DFT results

Task: estimate the HSE06 on r2SCAN+rVV10 geometries result for a (110) superlattice composed of the perovskites SrTiO3 and CaTiO3 (period of 3 + 1 cation planes, relaxed to zero stress) (remark: not checked against measurements).
Answer: energy of formation from the perovskites, 0.75 SrTiO3 + 0.25 CaTiO3 43.6 meV per formula unit